Simulation summary

Compound; Symmetry; System; Method; Result
Na2YScS4(01-15) slab; R-3m; -; DFT (r2SCAN); E_surf 0.61 J/m2
CaCdZnSb2; P3m1; temperature: 300; DFT (r2SCAN); "lattice thermal conductivity along the most conductive direction at room temperature (BTE, r2SCAN) 1.57 W/mK; direction-averaged phonon thermal conductivity of the isotopically pure crystal at room temperature from the Boltzmann transport equation with r2SCAN 1.26 W/mK; r2SCAN BTE 4ph share of heat-carrying phonon scattering at room temperature 17.7 %; Λ at κ_cum/κL = 0.5 (r2SCAN phonon BTE, 300 K) 23.0 nm; κL along a at room temperature (BTE, r2SCAN) 1.57 W/mK; b-axis lattice thermal conductivity at room temperature from the Boltzmann transport equation with r2SCAN 1.57 W/mK"
Zr5N4(110) slab; Cmmm; -; DFT (r2SCAN); E_surf 1.84 J/m2
LiCa2MgN2; R3m; spin-orbit: if heavy; phonons alone in r2SCAN, at 300 K; "resistivity due to phonon scattering at room temperature, calculated with the r2SCAN functional and any correction for spin-orbit interaction 11.35 μΩ cm; electron mean free path λ at room temperature (r2SCAN, with any SOC correction) 42.1 nm"
LiZnBS3; Cc; -; DFT (r2SCAN); volume 18.1 Å³ per atom
KInTe2; I4/mcm; -; r2SCAN+rVV10; "crystal density 4.99 g cm⁻³; decomposition energy (negative if stable) -91 meV atom⁻¹; cohesive energy (E_coh) 3.01 eV/atom"
HgAsP; R3m; -; r2SCAN+rVV10; E_f 0.06 eV/atom
smithite (AgAsS2); -; -; r2SCAN+rVV10; "shear modulus G 15 GPa; E-modulus 39 GPa"